- NiAuTe2 (space group R-3m): r2SCAN+rVV10 electronic DOS at the Fermi energy 0.25 per eV per atom
- MgTiPt2 (space group P4/mmm): DFT (r2SCAN) occupation n_3d per Ti atom 2.8, EF-referenced center of mass of the occupied Ti 3d partial DOS -2.40 eV, occupation n_5d per Pt atom 9.1, EF-referenced center of mass of the occupied Pt 5d partial DOS -3.92 eV
- Zn2In3Ga4 (space group P-1): DFT (r2SCAN) electric field gradient Vzz at Zn 5.89 ×10²¹ V/m², quadrupole asymmetry parameter for zinc 0.55, absolute value of the nuclear quadrupole coupling constant of zinc 17.4 MHz, highest zero-field quadrupole resonance frequency of the Zn nuclei 4.95 MHz
- Cs2KPdF6 (space group I4/mmm): hybrid DFT (HSE06) largest sphere-integrated Pd moment magnitude 0.62 μ_B, largest sphere-integrated F moment magnitude 0.12 μ_B
- Sc4Zr2N3S3 (space group C2/c): DFT (r2SCAN) average QTAIM atomic volume of Sc 9.7 Å³, average QTAIM atomic volume of Zr 13.0 Å³, average QTAIM atomic volume of N 14.4 Å³, average QTAIM atomic volume of S 22.0 Å³
- ScZrCd6 (space group P-6m2): DFT (r2SCAN) 450 nm reflectance 50 %, 550 nm reflectance 49 %, 633 nm reflectance 54 %, 650 nm reflectance 56 %
- Ca2ScWO6 (space group P21/c): r2SCAN+U net magnetization 0.096 T
- K3LuB24 (space group Amm2): DFT (r2SCAN) Re εr at 633 nm wavelength 5.0, Im(ε) at 633 nm 1.2
- KNa2PO3S (space group Cm): DFT (r2SCAN) hole effective mass at 8 degrees from the direction perpendicular to the bc plane 1.9 m₀, effective mass of holes in the b direction 27 m₀
- NbV2Mo2 (space group R-3m): DFT (r2SCAN) absorption cross section per unit volume of a small sphere in water from 400 to 700 nm 11 μm²/μm³, absorption cross section per unit volume of a small sphere in water from 700 to 1350 nm 3.4 μm²/μm³
- cobalt(III) phosphate (space group Pc): r2SCAN+U average QTAIM atomic volume of Co 10.0 Å³, average QTAIM atomic volume of P 2.8 Å³, average QTAIM atomic volume of O 18.1 Å³
- CsPd2Cl5 (space group Pnma): r2SCAN+rVV10 energy above the convex hull 25 meV atom⁻¹, cohesive energy (E_coh) 3.17 eV/atom, D_calc 4.08 g/cm3